InGaZnO4 with an amorphous structure, In atom (bonded to 4 O and 1 H; to 5 O without the defect; 1.96 Å from the defect) at interstitial H (charge -1; as H on metal; nearest metals Zn at 1.6 Å, In at 2.0 Å, Zn at 2.5 Å, Zn at 2.5 Å and Ga at 3.0 Å) by DFT (r2SCAN) (remark: not checked against measurements; a learned potential made the glass; usually not the lowest form at this charge; without the cell's charged background, about 0.2 eV higher per unit of positive charge; with the core hole its sign may differ) → initial-state In 1s core-level binding energy shift relative to the In average in the defect-free film -0.53 eV, initial-state In 1s core-level binding energy shift relative to the same atom in the defect-free structure -0.07 eV